At the DFT-HSE06 level, Ba2CoLiN in P4/mmm shows a lowest optical phonon at the zone centre (negative if imaginary) of 30.33 cm⁻¹. According to PET-MAD-S 1.6 (machine-learned potential), CaZnSSe in R3m, No. 160 has a lowest optical phonon at the zone centre (negative if imaginary) of 41.87 cm⁻¹. According to EAM (force field), CoNiCu3 in Imm2, No. 44 has a lowest optical phonon at the zone centre (negative if imaginary) of 97.66 cm⁻¹. According to DFT-PBEsol, RbKHgTe in F-43m, No. 216 has a lowest optical phonon at the zone centre (negative if imaginary) of 36.41 cm⁻¹, a mean electronic relative permittivity of 6.803, a long-wavelength refractive index (mean over directions) of 2.608 and a birefringence (extraordinary less ordinary index) of 0.000. At the DFT-HSE06 level, Cu6AlGe in P4/mmm, No. 123 shows a lowest optical phonon at the zone centre (negative if imaginary) of 112.2 cm⁻¹. At the DFT-r2SCAN level, indium β-alumina (InAl11O17) (+2% biaxial strain in the (10-10) plane, other dimensions held) shows a lowest optical phonon at the zone centre (negative if imaginary) of 35.11 cm⁻¹, a mean electronic relative permittivity of 3.069 and a long-wavelength refractive index (mean over directions) of 1.752. According to DFT-PBEsol, MgLa2SiO6 in R-3, No. 148 has a lowest optical phonon at the zone centre (negative if imaginary) of 38.28 cm⁻¹, a mean electronic relative permittivity of 4.704, a long-wavelength refractive index (mean over directions) of 2.169 and a birefringence (extraordinary less ordinary index) of -0.022. According to PET-MAD-S 1.6 (machine-learned potential), Sn3C6Si5 in R3m has a lowest optical phonon at the zone centre (negative if imaginary) of 13.28 cm⁻¹. At the r2SCAN+D3(BJ) level, C14H8ClNO2 in P212121, No. 19 shows a lowest optical phonon at the zone centre (negative if imaginary) of 20.21 cm⁻¹. At the DFT-PBEsol level, anhydrous phase B (Mg14Si5O24) (+2% biaxial strain in the (001) plane) shows a lowest optical phonon at the zone centre (negative if imaginary) of 101.9 cm⁻¹. According to MACE-MPA-0 (machine-learned potential), MnCo3 in P4/mmm, No. 123 has a lowest optical phonon at the zone centre (negative if imaginary) of 109.5 cm⁻¹. At the PET-OMat-S (machine-learned potential) level, WHfSi3C5 in P3m1 shows a lowest optical phonon at the zone centre (negative if imaginary) of 53.14 cm⁻¹. According to MACE-MPA-0 (machine-learned potential), Ca2MgPt4Al3 in P-4m2 has a lowest optical phonon at the zone centre (negative if imaginary) of 44.99 cm⁻¹. At the MACE-MPA-0 (machine-learned potential) level, Nb3Al2Mo4 in P-3m1, No. 164 shows a lowest optical phonon at the zone centre (negative if imaginary) of 79.43 cm⁻¹. According to SevenNet-0 (machine-learned potential), Sr2Pd3CuBi4 in P-4m2, No. 115 has a lowest optical phonon at the zone centre (negative if imaginary) of -40.33 cm⁻¹. At the PET-OMat-S (machine-learned potential) level, VCo3 in I4/mmm, No. 139 shows a lowest optical phonon at the zone centre (negative if imaginary) of 183.2 cm⁻¹. At the DFT-PBEsol level, NaUSe4 in R-3m, No. 166 shows a lowest optical phonon at the zone centre (negative if imaginary) of 46.64 cm⁻¹. At the SevenNet-l3i5 (machine-learned potential) level, Ni6Al5Si in Cmmm, No. 65 shows a lowest optical phonon at the zone centre (negative if imaginary) of 75.75 cm⁻¹. At the DFT-PBEsol level, Sn2Ge3Se2Te3 in Imm2, No. 44 shows a lowest optical phonon at the zone centre (negative if imaginary) of -88.99 cm⁻¹. According to SevenNet-0 (machine-learned potential), Al4Bi2SeS in I-4m2, No. 119 has a lowest optical phonon at the zone centre (negative if imaginary) of -215.9 cm⁻¹. At the SevenNet-l3i5 (machine-learned potential) level, Sr2BiTaO6 in Fm-3m shows a lowest optical phonon at the zone centre (negative if imaginary) of -201.0 cm⁻¹. At the DFT-r2SCAN level, Y2O2Te in I4/mmm, No. 139 (+2% biaxial strain in the (110) plane, other dimensions held) shows a lowest optical phonon at the zone centre (negative if imaginary) of 44.57 cm⁻¹, a mean electronic relative permittivity of 6.262 and a long-wavelength refractive index (mean over directions) of 2.502. At the MACE-MPA-0 (machine-learned potential) level, Ba2RuPbS6 in P4/mmm, No. 123 shows a lowest optical phonon at the zone centre (negative if imaginary) of -237.1 cm⁻¹. At the DFT-PBEsol level, LiSeAsS in Cm, No. 8 shows a lowest optical phonon at the zone centre (negative if imaginary) of -42.84 cm⁻¹, an onset of strong absorption (10 per μm) of 0.580 eV, a reflectance at 589 nm of 50.67 %, a refractive index at 589 nm of 2.589, an extinction coefficient at 589 nm of 2.848 and a refractive index at 193 nm of 2.058.